When ordered HfS₁.₅Se₀.₅ (space group Pm, #6) is calculated with HISS+SOC, the theoretical minimum direct band gap is 2.023 eV and the hole effective mass (harmonic mean over directions) is 0.347 m0.
We ran HSE06 hybrid DFT on Sr₄Ni₄SbAs₃N₂ (space group P1, #1) and found that its density of electronic states g(E) within roughly 0.4 eV on either side of the Fermi level is 0.421 states/eV per atom.
When a Sc₆WSb₂(10-10) slab (space group P-62m, #189) (19.6 Å slab) is calculated with r2SCAN meta-GGA, the mean NN distance is 2.869 Å, the film thickness measured between the outermost atomic centers is 17.78 Å and the shortest interatomic distance is 2.733 Å.
When a MgPbSnSe₃(11-20) slab (space group P3m1, #156) (6.2 Å slab) is calculated with HISS, the CBM depth below vacuum is 3.98 eV.
When the (11-20) surface of GaPbIO6 (space group P312) (5.2 Å film) is calculated with r2SCAN meta-GGA, the theoretical energy band gap is 2.51 eV.
We ran HSE12 on Ni₃Pb (space group Pm-3m, #221) and found that its theoretical energy band gap is 0.00 eV.
We ran r2SCAN+SOC on La₂Rh₃Zn (space group P6₃/mmc, #194) (remark: doubtful: it includes the strain energy of another functional's geometry) and found that its formation energy per atom is -0.70 eV per atom.
When a CaLa(110) slab (space group P4/nmm, #129) (10.5 Å slab) is calculated with GGA-PBEsol, the surface energy is 0.69 J/m^2.
We ran r2SCAN meta-GGA on a Hf_Ta center (site 2 of 2) in calciotantite (CaTa₄O₁₁) (1 of 8 replaced) and found that its total spin magnetic moment of the cell is 1 μB and its highest spin magnetic moment among all atomic sites is 0.408 μB.
When the (110) surface of HfTa3Si2 (space group Fmm2) (8.8 Å film) is calculated with GGA-PBEsol, the density of electronic states g(E) within roughly 0.2 eV on either side of the Fermi level is 0.630 states/eV per atom.
We ran r2SCAN meta-GGA on ordered LuPt₅As₀.₅P₀.₅ (space group I4/mmm, #139) and found that its density of electronic states g(E) within roughly 0.4 eV on either side of the Fermi level is 0.239 states/eV per atom and its alloy formation enthalpy from the P4/mmm parent compounds LuPt₅As and LuPt₅P is 3.552 meV/atom.
When a film, in (101) orientation, of PtGaSi (slab thickness of about 10 Å, surface indexed in the ordered cell) is calculated with HSE06 hybrid DFT, the E_vac − EF is 4.85 eV.